{"compound": "PdSrSb", "space_group": "P-6m2", "method": "r2SCAN meta-GGA", "ΔH_f [eV per atom]": -1.02}
{"compound": "TiInPd2", "space_group": "P4/mmm", "method": "HSE06 hybrid DFT", "ΔH_f [eV per atom]": -0.73}
{"compound": "CaGeO3 perovskite", "space_group": "Pnma", "system": "uniaxial strain ε = -0.5% along [001]", "method": "r2SCAN meta-GGA", "distance from O to its farthest first-shell neighbor [Å]": 1.899, "average transverse strain [%]": 0.141}
{"compound": "AlGa3Sb4", "space_group": "P-43m", "method": "PBEsol+SOC", "remark": "doubtful: the gap is so narrow that the bands may be crossed or inverted", "theoretical E_g (direct) [eV]": 0.055}
{"compound": "IrScMgGe", "space_group": "F-43m", "method": "r2SCAN meta-GGA", "hole effective mass (harmonic mean over directions) [m0]": 0.373}
{"compound": "BaW2Se6", "space_group": "C2/m", "method": "HSE06 hybrid DFT", "theoretical bandgap energy [eV]": 1.04}
{"compound": "CaBa2S3", "space_group": "P-3m1", "method": "LC-ωPBE", "theoretical bandgap energy [eV]": 7.86}
{"compound": "LaCuAl6", "space_group": "P4/mmm", "method": "PET-OMAD-S (machine-learned potential)", "remark": "without LO-TO splitting", "highest phonon wavenumber at q = 0 (without LO–TO splitting) [1/cm]": 407}